Crystal & Space group & Case & Functional & Remark & Result \\
\hline
α-quartz silicon(IV) oxide & - & Ir interstitial (Ir_i), most favourable atomic arrangement for each defect charge & DD-r²SCAN & not checked against measurements & transition level above valence band (+1/0) 6.25 eV; pressure coefficient of the transition level's height above the valence band (+1/0) 40 meV/GPa; pressure coefficient of the transition level's depth below the conduction band (+1/0) 89 meV/GPa \\
Al substituting for Cu at the metastable form of the Σ5 (310)[001] symmetric tilt grain boundary in θ-CuAl2 & - & substituting on the most compressed Cu site, one antisite atom per 0.91 nm² & r2SCAN & not checked against measurements & segregation energy from a substitutional site in bulk CuAl2 (negative if bound) -0.03 eV \\
(2×1)-reconstructed Ge(100) surface with each dimer capped by one OH and one H and all OH on the same side of the row & - & band of the antisymmetric deformation of CH3 bonded to C (mixed with the scissor of CH2 bonded to C and N; 6 modes per cell) at the reacting site after the step O-H* + Hf(NEtMe)4 → O-Hf(NEtMe)3* + HNEtMe, 1.3 nm² supercell & r²SCAN+rVV10 & the product may have lower forms & share of the named motion in the band 72 % \\
polar orthorhombic (Pca21) HfO2 with Y on 6.25% of the cation sites, Si on 3.12% of the cation sites and compensating vacancies on 1.56% of the O sites & - & stress-free, one quasi-random Hf29Y2SiO63 cell & PBEsol & - & mean static permittivity (at fixed strain) 22.7; static permittivity along the long axis a (at fixed strain) 19.8; static permittivity along b (at fixed strain) 24.4; static permittivity along the polar axis c (at fixed strain) 23.9 \\
clean Mo(110) & - & reaction Mo(NMe2)4 → Mo(NMe2)3* + NMe2* (Mo(NMe2)4 = tetrakis(dimethylamido)molybdenum), 1.12 nm² surface unit cell & r²SCAN+rVV10 & this method missed its lab check on barriers; a higher saddle may lie on the way; other bonds change too & transition-state energy (relative to the separated reactants) -4.27 eV \\
amorphous HfO2 (6.7 F nm⁻²) & - & ligand transfer F* + SiCl2(CH3)2 → Cl* + SiFCl(CH3)2, which hands Cl to a top Hf atom (originally bonded to 5 F and 1 O), surface unit cell of 1.19 nm² & r²SCAN+rVV10 & one patch of a glass that a learned potential made; the surface is metastable, as it has a lower form & zero-point correction to the activation barrier (from the adsorbed state) 0.01 eV; zero-point correction to the transition-state energy (relative to the separated reactants) 0.03 eV; zero-point correction to the adsorption energy before reaction 0.02 eV; zero-point correction to the reaction energy (from the separated reactants to the separated products) 0.00 eV \\
hydroxylated alpha-phase Al2O3 (0001) with 15.3 × 10¹⁴ bridging OH groups per cm² & - & Hf atom (in HfI3; bonded to 3 I, and to 3 O of the surface) of the adsorbed product of the step O-H* + HfI4 → O-HfI3* + HI, adsorbed at an areal density of 0.73/nm² & HSE06 ΔSCF on r²SCAN+rVV10 geometries & not checked against measurements; the product may have lower forms; less sure for a transition metal in a compound & core-level Hf 4f7/2 binding-energy shift (relative to Hf bonded to 4 I in gaseous HfI4) -2.46 eV \\
GeAsSe & Pnna & Cl substituting for Se (ClSe), best-case growth conditions for incorporation, μ_Cl = -1.43 eV and μ_Se = -0.5 eV with the elemental standard states as zero & r²SCAN+rVV10 with HSE06 band edges & not checked against measurements & formation energy with Fermi level at valence band top (charge +1) -0.15 eV; formation energy with Fermi level at valence band top (charge 0) 1.29 eV; formation energy with Fermi level at valence band top (charge -1) 2.81 eV; formation energy with Fermi level in mid gap 0.99 eV \\
non-crystalline SiOₓ of composition x = 1.75 (Si40O70 cell) & - & one Ar atom, at one supercell's bottleneck, ringed by 7 Si and 7 O atoms and centred 1.96 Å from the nearest atom of the empty host, with a closest Ar–O contact of 2.60 Å & r²SCAN+rVV10 & not checked against measurements; the glass is a bond-switching model & barrier to permeation (highest point of the easiest path through the glass, relative to the free gas) 1.15 eV; barrier to diffusion (highest point of the easiest path through the glass, relative to the lowest site) 1.43 eV; zero-point correction to the barrier to permeation 0.02 eV \\
methylated silica glass (SiCOH) with three Si atoms for every two methyl groups (simulation cell Si27C18O45H54) & - & reaction Si-O + H2O → Si-OH + H-O of one molecule with one Si-O bond, at one 1.63 Å bond picked as typical, with the attacked Si bonded to 3 O and 1 C, and the leaving O to 2 Si at an angle of 145° to the bond, before the molecule comes & r²SCAN+rVV10 & the glass is a bond-switching model & Bader charge of the attacked Si 3.15 e; Bader charge of the leaving O -1.64 e \\
Cl2 on clean Co(0001) & - & coverage 1.19 per nm², reacted: split into 2 × Cl (on Co), 1 Cl-Cl bond opened & vdW-DF2 & the same calculation in r2SCAN+rVV10 missed its lab check & reactive adsorption energy from the gas (negative if exothermic) -4.07 eV \\
gas-phase reaction between RuO4 and BH3 yielding the addition product RuH(O)3(BH2O) & - & - & ωB97X-D3(BJ) (ωB97X-V for some structures) & spin-contaminated & transition-state entropy at 298 K and 1 bar (relative to the separated reactants, singlet path, step 2 of 2) -127.9 J/(mol K); zero-point contribution to the transition-state enthalpy (relative to the separated reactants, singlet path, step 2 of 2) 4.9 kJ/mol \\
WF6 on GaN(0001) where each top Ga atom carries either NH2 (three in four) or NH3 (one in four) & - & molecular adsorption, coverage 0.95 nm⁻² & HSE06-D3//r²SCAN+rVV10 & not checked against measurements; the gap nearly closes, so it's sensitive to the cell and method; the slab has an unscreened polarization field & adsorption energy (negative if bound) -0.34 eV \\
amorphous In-Ga-Zn oxide (In:Ga:Zn = 2:1:1) & - & O atom (bonded to 3 In and 1 Ga; to 3 In without the defect; 2.67 Å from the defect) at interstitial H (charge -1; as H on metal; nearest metals In at 1.9 Å, In at 1.9 Å, In at 2.9 Å, Zn at 3.3 Å and Ga at 3.4 Å) & HSE06 on r²SCAN geometries & such values missed their lab check; a learned potential made the glass; usually not the lowest form at this charge & quadrupole coupling C_Q of ¹⁷O 4.20 MHz \\
clean Si(100)-p(2×2) with buckled dimers vs. amorphous Al2O3 with 7.2 OH/nm² & - & initial uptake of PCl3 with no inhibitor, under 10 Pa of precursor & transition-state theory on rev-vdW-DF2//r²SCAN+rVV10 (no better than guessing on published processes) & this method missed its lab check on sticking probabilities; first steps on ideal surfaces, not a film's selectivity; one patch of a glass that a learned potential made; the limits are for a further step that takes 1 s or no time; the slab has a lower form; this approach missed its lab check on selectivity; uptake on Al2O3 may be too low; uptake on bare Si may be too high & lower limit of log10 of the uptake rate on bare Si over that on Al2O3 (400 °C) 0.0; lower limit of log10 of the uptake rate on bare Si over that on Al2O3 (500 °C) 0.0; lower limit of log10 of the uptake rate on bare Si over that on Al2O3 (600 °C) -0.3; upper limit of log10 of the uptake rate on bare Si over that on Al2O3 (400 °C) 6.7; upper limit of log10 of the uptake rate on bare Si over that on Al2O3 (500 °C) 6.5; upper limit of log10 of the uptake rate on bare Si over that on Al2O3 (600 °C) 6.0 \\
Ta replacing one Si atom in the outermost atomic layer of the Si-terminated (112) surface of tetragonal MoSi2 & - & - & rev-vdW-DF2 & - & height of Ta above the clean surface's top atoms 0.07 Å; displacement of Ta from the lattice site 0.19 Å; distance from Ta to the nearest Si 2.59 Å; distance from Ta to the nearest Mo 2.60 Å; Bader charge of Ta 0.75 e; largest displacement of a host atom 0.17 Å \\
Ge-Si bond oxidation in SiGe (modeled as a GeH3-SiH3 cluster) by peracetic acid (PAA) in aqueous solution & - & +3 explicit H2O, 1 M etchant, 1-step oxidation & ωB97M-V/SMD//B3LYP-D4 & this method missed its lab check; ωB97M-V's barriers for Ge and SiGe are far above those from measured etch rates & gas-phase electronic part of the Gibbs energy barrier at 25 °C 115.3 kJ/mol; continuum solvation part of the Gibbs energy barrier at 25 °C -48.9 kJ/mol; zero-point part of the Gibbs energy barrier at 25 °C -0.1 kJ/mol; thermal enthalpy part of the Gibbs energy barrier at 25 °C 1.0 kJ/mol; entropic (-TΔS) part of the Gibbs energy barrier at 25 °C 46.5 kJ/mol \\
otherwise hydrogen-covered 4H-SiC(11-20) & - & reaction PH2* → PH* + H* (decomposition of an adsorbed fragment; the group's H moves to a surface C atom that is bonded to its site) at two bonded surface atoms (Si-PH2 and bare C), surface cell area 1.07 nm² & r²SCAN+rVV10 & - & zero-point correction to the activation barrier -0.10 eV; zero-point correction to the reaction energy 0.05 eV \\
tungsten silicide & I4/mmm & migration of the Cu interstitial & RPBE on r²SCAN geometries & not checked against measurements & migration barrier (within the (001) plane) 2.94 eV; upper bound on the migration barrier (in all three dimensions) 3.66 eV \\
single-layer MoS2 on CaC sites between a lower WS2 layer on AbA sites and an upper WS2 layer on AcA sites & - & stacking sequence read from the bottom up, capital letters denote anions, lattice-matched by strain & HSE06 on r²SCAN+rVV10 geometries & not checked against measurements & calculated band gap 1.5 eV \\
Ru(0001) with a terrace Cl coverage of 6.0 nm⁻² & - & etch step *RuOCl2 + *Cl → RuOCl3(g) (the Ru is an adatom, and takes Cl from the terrace), surface unit cell of 1.01 nm² & RPBE//r²SCAN+rVV10 & not checked against measurements; the open-shell product is less sure & overall barrier (largest rise from any state to a later one, desorption included) 1.76 eV \\
wurtzite ZnO & P63mc & Bi on Zn's site, in the growth that favours it most, with chemical potentials relative to the elements of 0 eV for Bi and -1.15 eV for Zn & r²SCAN with HSE06 band edges + a hydrogenic model with r²SCAN's band mass & not checked against measurements & formation energy with Fermi level at valence band top (charge 0) 1.54 eV \\
Al(CH3CH(CH3)O)(N(CH3)2)2 adsorbed on Al-terminated Al3Ti(110) & - & - & rev-vdW-DF2 & - & zero-point energy change on adsorption 0.06 eV; net Bader charge on the adsorbate -1.26 e; work function change on adsorption (one adsorbate per 1.87 nm²) -0.85 eV; highest harmonic wavenumber of the adsorbate 3037 cm-1 \\
wurtzite Al0.75Sc0.25N doped with 16.7% Ga on the cation sites & - & (0001) layer under equibiaxial strain of +1%, one Al28Sc12Ga8N48 special quasi-random cell, domain-wall-free polarity inversion through the h-BN-like layered structure & LDA & not checked against measurements & switching barrier 228.9 meV per formula unit; energy of the reversed state relative to the start, with the dopants left in place 4.2 meV per formula unit \\